PBEsol ΔSCF on r²SCAN geometries predicts that the F_i-Ga_Si associate in 4H-SiC (4H polytype, charge 0, on the Si site with 4 C at 1.89 to 1.90 Å, atom: F with 1 C at 1.47 Å and 1 Ga at 1.83 Å, part of the defect) (remark: such values missed their lab check, which had only other elements) has a F 1s core-level binding energy shift relative to substitutional F on the C site in charge state +1 of -0.64 eV.
r²SCAN+rVV10//rev-vdW-DF2 predicts that Si-terminated MnP-type RhSi(011) (axes b < a < c) precovered with 6.3 Cl per nm² with adsorbed atomic H (1.58 nm² cell) (remark: the same calculation in rev-vdW-DF2 missed its lab check on clean surfaces) has an E_form (ref. H2(g)) of -0.52 eV and a shift in adsorption energy vs. the clean surface (positive if weaker) of -0.14 eV.
HSE06-D3(BJ)//r²SCAN+rVV10 gives the reaction O-SiH2(NHtBu)* + OH → O-SiH2(OH)* + NHtBu (ligand's substitution by a radical; following O-H* + SiH2(NHtBu)2 → O-SiH2(NHtBu)* + tBuNH2; the grafted Si is bonded to one O of the surface) on α-cristobalite SiO2(101) with 4.9 single silanols per nm² (1.63 nm² cell) (remark: not checked against measurements) a reaction energy ΔE, separated reactants → separated products of -0.61 eV, a reaction energy ΔE, separated reactants → separated products, at the most favorable site found of -1.02 eV, a reaction energy ΔE, separated reactants → adsorbed products (before desorption) of -1.52 eV and a ΔE_des of the gaseous product of 0.91 eV.
r²SCAN+rVV10 predicts that the band of the N-H stretch of NH bonded to C and two Mo (one mode per cell) at the reacting site after the step aniline → NHPh* + H* (aniline dissociates at a bond to H) on bare Mo(110) (1.1 nm² cell) (remark: not checked against measurements; the product may have lower forms) has an IR intensity per cell from the dynamic dipole normal to the surface of 0.7 km/mol.
r²SCAN on HSE06 geometries predicts that the N_O-Ga_In associate in bixbyite In2O3 (charge +3, spin 1, on the In site with 6 O at a mean 2.19 Å, about C1 symmetry, nucleus: In with 5 O at 2.09 to 2.17 Å, 2.87 Å from the atom with the most spin) (remark: the ground state is unsure; the isotropic part lacks core polarization) has an isotropic hyperfine coupling constant a_iso for ¹¹⁵In of -18.9 MHz and a b(¹¹⁵In) (A∥ = a + 2b) of 2.37 MHz.
hybrid DFT (HSE06) gives the V_Ga-S_O associate in β-Ga2O3 (on the Ga site with 4 O neighbours at a mean 1.84 Å and the O site with 4 Ga neighbours at a mean 2.01 Å, net spin 1 μB at charge +2 and 0 μB at charge +1, in a metastable form at charge +2 and +1) (remark: it has rearranged away from the named sites; one charge is never the lowest (negative U); the same atoms are lower as another defect; the host also self-traps holes; such barriers missed their lab check, and real ones can be far lower) a height of the crossing point above the initial-state minimum in the configuration coordinate diagram, hole capture at q = +1 of 0.06 eV and a non-radiative hole-capture barrier by Marcus theory, starting from charge state +1 of 0.03 eV.
rev-vdW-DF2 predicts that SiH3Cl adsorbed on Ni-terminated δ-Ni2Si(100) (axes b < a < c) precovered with 5.7 Cl per nm² (1.05 nm² cell) (remark: this method missed its lab check on clean surfaces; the layer rearranges into a higher form than its reference, and a lower one may exist) has an E_ads (negative if bound) of -1.42 eV.
ωB97M-V/SMD//B3LYP-D4 gives the first transition state of Ga-O bond breaking in the aqueous etching of Ga2O3 by H3PO4 (modeled with the GaCl2(H2O)-OGa(OH)2(H2O) cluster) (3 further explicit waters, etchant at 1 mol/L, a path on which the metal first binds the new group; at this point: Ga-O forms) a Ga-O WBO (bond to leaving group) of 0.51, an intrinsic atomic orbital partial charge on the central gallium atom of 1.05 e, an IAO atomic charge on the departing O atom of -0.81 e and a Ga-O Wiberg bond order (forming bond) of 0.17.
rev-vdW-DF2 predicts that SiH2I2 on Si-terminated CoSi2(111) with a preadsorbed CH2CHCH2 density of 6.3 × 10¹⁴ cm⁻² (1.12 nm² cell) (remark: the surface itself rearranges; the search may have missed a lower arrangement of the layer) has a d(I–Si) in the adsorbate of 2.46 Å and a d(Si–H) in the adsorbate of 1.48 Å.
ωB97M-V//ωB97X-D3(BJ) gives the gas-phase dissociative electron attachment e⁻ + LaCp2H → LaCp2⁻ + H (remark: not checked against measurements; a ground state's spin is unsure; spin-contaminated) a thermodynamic energy threshold E_thr at 0 K of 2.63 eV.
DFT-PBEsol gives the band of the C-H stretch of CH bonded to two C and W (the highest in wavenumber of 3 such; 2 modes per cell) at the reacting site after the step aniline → NHPh* + H* (aniline dissociates at a bond to H) on bare W(110) (1.1 nm² cell) (remark: not checked against measurements; the product may have lower forms) an IR intensity per cell from the dynamic dipole normal to the surface of 0.4 km/mol.
r²SCAN on an unrelaxed geometry taken from a crystal gives gaseous Cr(CH2tBu)4 (CH2tBu has SMILES CC(C)(C)[CH2-]) (from the crystal with space group Pbca, 8 formula units per primitive cell, an ordered model of a disordered crystal) an energy of the S = 0 state relative to the S = 1 state of 186 kJ/mol and an energy of the S = 2 state relative to the S = 1 state of 307 kJ/mol.
hybrid DFT (HSE06) gives the O interstitial near the Al2O3/4H-SiC(0001) interface (0.5 Å into the amorphous Al2O3 from interface 2, the C face, (000-1), of 4H-SiC against Al2O3, bonded to 3 Al at charge 0, bonded to 4 Al at charge -2, Fermi level at the VBM of 4H-SiC, against O2 molecules) (remark: one site in one model; includes a wider rearrangement of the stack; the defect moves or rebonds away from this site; its depth differs with its charge; not checked against measurements) a defect formation energy in charge state -2 of 0.23 eV.
DD-PBE0 on HSE06 geometries gives the S_O-Mg_Hf associate in monoclinic HfO2 (P2_1/c) (charge -1, spin 1/2, on the O site with 3 Hf at a mean 2.08 Å, about C1 symmetry, nucleus: O with 4 Hf at 2.14 to 2.23 Å, 2.9 Å from the atom with the most spin) (remark: this charge is never the stable one) an isotropic part of the ¹⁷O hyperfine tensor of -9.72 MHz, an anisotropic part b of the ¹⁷O hyperfine interaction (A∥ = a_iso + 2b) of -4.78 MHz, a ¹⁷O quadrupole coupling constant of -0.60 MHz and a spin-up minus spin-down electron count in the atom's Voronoi cell of 0.032 electrons.
transition-state theory on r²SCAN+rVV10 predicts that the reaction S-S + H2O → S-OH + H-S of one molecule with one S-S bond in amorphous GeS2 (at one 2.06 Å bond picked for a low transition state, with the attacked S bonded to 1 S and 1 Ge, and the leaving S to 1 S and 1 Ge at an angle of 100° to the bond) (remark: not checked against measurements; a learned potential made the glass; other bonds change too; the highest of 2 saddles; rough, as the saddle's unstable mode wasn't resolved; no tunnelling or back reaction) has a log10 prefactor (s⁻¹, incl. ZPE term, 25 °C) of 11.5, a log₁₀ k (k in s⁻¹, from the reactant complex, 400 °C) of -5.0, a base-10 logarithm of the per-bond reaction rate in s⁻¹ under equilibrium with the gas phase (p = 1 bar, T = 400 °C) of -7.9, a log10 prefactor (s⁻¹, incl. ZPE term, 400 °C) of 10.9, a log₁₀ k (k in s⁻¹, from the reactant complex, 900 °C) of 1.5 and a base-10 logarithm of the per-bond reaction rate in s⁻¹ under equilibrium with the gas phase (p = 1 bar, T = 900 °C) of -2.4.
DFT (r2SCAN) predicts that an O atom (bonded to 3 In and 1 Zn; 3.97 Å from the defect) at an O vacancy with one H 3.7 Å away (charge -1; as H on metal; the missing O was bonded to 3 In; the metals nearest to the vacant site are In at 1.9 Å, In at 2.0 Å, In at 2.4 Å, In at 2.7 Å and Zn at 4.0 Å) in amorphous In-Zn oxide (In:Zn = 5:1) (remark: not checked against measurements; a learned potential made the glass; the structure isn't a minimum in HSE06; it may ionize in a larger cell; metals trap two of the electrons, and in HSE06 such forms are almost never as stable as charge +1; without the cell's charged background, about 0.2 eV higher per unit of positive charge; with the core hole its sign may differ) has an O 1s XPS binding energy shift (initial-state approximation) referenced to the mean of all O sites in the defect-free film of 0.10 eV and an initial-state ΔBE(O 1s) vs. the same atom without the defect of 0.20 eV.